Calculated properties

Formula  Space group  Theory  Remark  Excess enthalpy over a mechanical mixture of P42/mnm IrGa<sub>3</sub> and P42/mnm CoGa<sub>3</sub> [meV/atom]
CoIrGa6  Pmn21  LDA  doubtful: it includes the strain energy of another functional's geometry  -5.423